Computed values

- trigonal PtNi3Si5 (P3m1), palladium-on-nickel substitution (next to 1 Pt and 7 Si), 1 out of 12: r²SCAN density of states within about 0.4 eV of the Fermi level 0.283 states/eV per atom
- In4Al2P5Sb (P1), Sn substituting for P (site 4 of 5), 1 in 10: PBEsol+D3 calculated gap between filled and empty levels 0.000 eV
- CsInBiH (P3m1), (11-20) surface, 9.5 Å film: GGA-PBEsol ionization potential 3.8 eV
- Y2MnSi2 (C2/m): GGA-PBEsol lattice constant a 10.56 Å, lattice constant b 4.123 Å, lattice constant c 9.931 Å
- Au5Zn4Al (P4/mmm): HISS density of states within about 0.2 eV of the Fermi level 0.200 states/eV per atom
- hexagonal Zr2Fe3Si(10-10) (P63/mmc), 12.8 Å thin film: r²SCAN surface energy 2.4 J/m2
- rhombohedral Sr3B2O6 (R-3c), germanium-on-boron substitution, 1 out of 8: B3LYP calculated widest gap near the Fermi level 2.470 eV, calculated gap between filled and empty levels 2.265 eV, net spin moment of the cell 1 μB, largest spin moment on one atom 0.120 μB
- rhombohedral Rb3Ag3As2 (R-3m): r²SCAN elastic constant C44 11.40 GPa, Poisson's ratio (Hill average) 0.316, longitudinal speed of sound in a polycrystal 2.712 km/s, transverse speed of sound in a polycrystal 1.406 km/s, elastic Debye temperature 150.6 K
- orthorhombic Ba4AsBr5(100) (Immm), 4.9 Å thin film: r²SCAN ionization potential 3.8 eV
- ScHf3C2S2 (P3m1): GGA-PBEsol elastic constant C33 333.4 GPa, elastic constant C44 144.7 GPa, Poisson's ratio (Hill average) 0.202, longitudinal speed of sound in a polycrystal 6.017 km/s, transverse speed of sound in a polycrystal 3.678 km/s, elastic Debye temperature 495.1 K
- Mg3Ga, (111)-cut slab, thickness ~12 Å, In replacing the outermost Ga atoms: GGA-PBEsol work function 3.8 eV
- monoclinic NaLi2LaBi2 (C2/m), magnesium-on-sodium substitution, 1 out of 4: GGA-PBEsol calculated gap between filled and empty levels 0.000 eV
- monoclinic Ag2ZnAlTe4 (C2): rMS-RPBEl density of states within about 0.4 eV of the Fermi level 0.515 states/eV per atom
- cubic RhGaSb (F-43m), neutral rhodium-on-antimony antisite, 24-site supercell: GGA-PBEsol density of states within about 0.4 eV of the Fermi level 0.468 states/eV per atom
- cubic TaW2Mo(110) (Fm-3m), 9.0 Å thin film: SOGGA (remark: doubtful) density of states within about 0.2 eV of the Fermi level 0.703 states/eV per atom
- monoclinic VSn3SSe7 (Pm), two-dimensional (2D) nanosheet, 1 monolayer: HISS calculated band gap 0.7 eV
- La2AgSi, (010)-cut slab, ca. 9 Å thick, in the ordered crystal's own setting: vdW-DF3-opt1 density of states within about 0.2 eV of the Fermi level 0.965 states/eV per atom
- monoclinic Hf4Zr2C3O2 (C2): DFT-LDA (remark: doubtful: it includes the strain energy of another functional's geometry) energy of mixing from Zr6C3O2 and Hf6C3O2 in the C2/m structure -1.183 meV/atom
- orthorhombic TiVO4(001) (Pmma), 9.4 Å thin film: DFT-LDA density of states within about 0.2 eV of the Fermi level 0.455 states/eV per atom, spin polarisation near the Fermi level 91.57 %, largest spin moment on one atom 0.938 μB
- tetragonal LaYAuZn (P4mm), neutral yttrium vacancy, relative to the pure elements, supercell of 32 atoms: r²SCAN formation energy 1.6 eV
- monoclinic Ni3Ge4 (C2/m): PET-OMat-S (machine-learned potential) lowest optical phonon at the zone centre (negative if imaginary) 109.4 cm⁻¹
- HfTaNb2S8, two-dimensional (2D) nanosheet: HSE density of states within about 0.4 eV of the Fermi level 0.291 states/eV per atom
- Au3In5Sb (Imm2): HSE density of states within about 0.2 eV of the Fermi level 0.268 states/eV per atom
- orthorhombic Pt2GeSn (Pmmn), neutral platinum-on-tin antisite, 32-site supercell: r²SCAN density of states within about 0.4 eV of the Fermi level 0.390 states/eV per atom
- tetragonal Ga4AlAs5 (I-4), lead-on-aluminum substitution, 1 out of 4: r²SCAN calculated widest gap near the Fermi level 0.782 eV, calculated gap between filled and empty levels 0.000 eV [experimental value: Al0.2Ga0.8As (alloy, F-43m): band gap = 1.76 eV (film, low temperature, -400 mV bias, photocurrent onset)]
- trigonal KAg3CdC6N6 (P312), neutral interstitial hydrogen, 34-site supercell: r²SCAN (remark: doubtful: it relaxed to a cell whose proportions differ from the given one's by over 8%) net spin moment of the cell 1 μB, largest spin moment on one atom 0.230 μB
- monoclinic Ca5Au2(001) (C2/c), 7.6 Å thin film: HSE (remark: doubtful: it includes the strain energy of another functional's geometry) surface energy 0.6 J/m2
- rhombohedral Mg3MoO6 (R3), antimony-on-magnesium substitution (site 1 of 3), 1 out of 21: MS-B86bl net spin moment of the cell 3 μB, largest spin moment on one atom 0.774 μB
- triclinic ZrSn3SSe7 (P1), nitrogen-on-selenium substitution (site 1 of 7), 1 out of 14: HSE06+D3(BJ) calculated widest gap near the Fermi level 0.661 eV, calculated gap between filled and empty levels 0.000 eV
- ZrRu2Sn (Fm-3m), Al substituting for Sn, 1 in 8: r²SCAN density of states within about 0.4 eV of the Fermi level 0.268 states/eV per atom
- orthorhombic RuNiCu(010) (Imm2), 5.4 Å thin film: GGA-PBEsol work function 5.1 eV
- Ca2BiI (R-3m): r²SCAN lattice constant a 4.690 Å, lattice constant c 22.70 Å